Within LAK + Landauer transport, the bcc Mo(110) / fluorite AuAl2(110) junction (listed from the bottom up, matched at 4:1 surface cells, strained by up to 2.4%, close-packed rows parallel) (remark: the same calculation in r2SCAN missed its lab check on sharp joins of pure metals; an idealized interface) is found to have a specific resistance of 2.30 fΩ m², a 1 − T̄ for electrons incident from the lower Mo (T̄ = mean transmission probability) of 75.6 %, a mean electron reflection probability for incidence from the upper AuAl<sub>2</sub> of 56.7 % and a G/A (Landauer) of 0.2877 ×10¹⁵ S/m².
Within LAK + Landauer transport, the Σ11 (113)[1-10] symmetric tilt grain boundary in bcc Mo (remark: the same calculation in r2SCAN missed its lab check) is found to have a specific resistance of 0.909 fΩ m², a mean electron reflectance of 51.7 % and a G/A (Landauer) of 0.5685 ×10¹⁵ S/m².
Within r²SCAN + Landauer transport, the bcc Mo(110) / Mo-terminated A15 Mo3Si(001) junction (listed from the bottom up, matched at 20:6 surface cells, strained by up to 2%, each crystal's close-packed rows turned from the last one's by 10°) (remark: this method missed its lab check on sharp joins of pure metals; an idealized interface; may not be converged) is found to have a specific resistance of 1.42 fΩ m², a 1 − T̄ for electrons incident from the lower Mo (T̄ = mean transmission probability) of 64.7 %, a mean electron reflection probability for incidence from the upper Mo<sub>3</sub>Si of 49.8 % and a G/A (Landauer) of 0.4021 ×10¹⁵ S/m².
the (334)[1-10] symmetric tilt GB in C11b-structure MoSi<sub>2</sub> was studied in PBEsol + Landauer transport (remark: the same calculation in r2SCAN missed its lab check on pure metals' clean boundaries; sensitive to the cell, as the crystal has few channels), where its specific resistance equals 17.5 fΩ m², its mean electron reflectance equals 70.6 % and its G/A (Landauer) equals 0.04040 ×10¹⁵ S/m².
the bcc Mo(110) / 7.1 C atoms per nm² / bcc W(110) junction (listed from the bottom up, strained by up to 0.3%, close-packed rows parallel) was studied in PBEsol + Landauer transport (remark: the same calculation in r2SCAN missed its lab check on sharp joins of pure metals; an idealized interface; a lower structure may exist), where its specific resistance equals 0.944 fΩ m², its 1 − T̄ for electrons incident from the lower Mo (T̄ = mean transmission probability) equals 56.4 %, its 1 − T̄ for electrons incident from the upper W (T̄ = mean transmission probability) equals 41.6 % and its G/A (Landauer) equals 0.5188 ×10¹⁵ S/m².
the (10-11) boundary between twin-related grains of WC-type TaN was studied in r²SCAN + Landauer transport (remark: this method missed its lab check on pure metals' clean boundaries; sensitive to the cell, as the crystal has few channels), where its specific resistance equals 59.9 fΩ m², its mean electron reflectance equals 64.6 % and its G/A (Landauer) equals 0.01079 ×10¹⁵ S/m².
Within r²SCAN + Landauer transport, the Σ11 (995)/(-3 -3 13)[1-10] asymmetric tilt grain boundary in fcc Cu (remark: this method missed its lab check; may depend on the cell's size; the boundary changed form in its last relaxation) is found to have a specific resistance of 0.156 fΩ m², a mean electron reflectance of 15.0 % and a G/A (Landauer) of 0.9631 ×10¹⁵ S/m².
the Σ7 (312) twin boundary in B20 CoSi was studied in LDA + Landauer transport (remark: the same calculation in r2SCAN missed its lab check on pure metals' clean boundaries; sensitive to the cell, as the crystal has few channels; its magnetic state is unsure), where its specific resistance equals 31.1 fΩ m², its mean electron reflectance equals 71.1 % and its G/A (Landauer) equals 0.02284 ×10¹⁵ S/m².
Within r²SCAN + Landauer transport, the Ti-terminated C49 TiSi2(010) / 7 atomic planes of N-terminated rock-salt TiN(111) / Ti-terminated C49 TiSi2(010) junction (lowest layer listed first, matched at 3:5:3 surface cells, strain within 2.2%, close-packed rows parallel) (remark: this method missed its lab check on sharp joins of pure metals; an idealized interface; may not be converged; a lower structure may exist) is found to have a specific resistance of 11.6 fΩ m², a mean electron reflectance of 71.8 % and a G/A (Landauer) of 0.06180 ×10¹⁵ S/m².
the (30-31)[1-210] symmetric tilt grain boundary in hcp Os was studied in PBEsol with spin–orbit coupling + Landauer transport (remark: the same calculation in r2SCAN missed its lab check), where its specific resistance equals 1.12 fΩ m², its mean electron reflectance equals 55.9 % and its G/A (Landauer) equals 0.4987 ×10¹⁵ S/m².
Within r²SCAN + Landauer transport, the Σ11 (77-1)/(-5-57)[1-10] asymmetric tilt grain boundary in fcc Ir (remark: this method missed its lab check; may not be converged) is found to have a specific resistance of 0.556 fΩ m², an electron reflection coefficient R (mean), (77-1) side incidence of 53.2 %, an electron reflection coefficient R (mean), (-5-57) side incidence of 51.2 % and a G/A (Landauer) of 0.9378 ×10¹⁵ S/m².
the Σ35 (513)[11-2] symmetric tilt grain boundary in bcc Ta was studied in r²SCAN + Landauer transport (remark: this method missed its lab check; may depend on the cell's size), where its specific resistance equals 1.01 fΩ m², its mean electron reflectance equals 63.6 % and its G/A (Landauer) equals 0.6309 ×10¹⁵ S/m².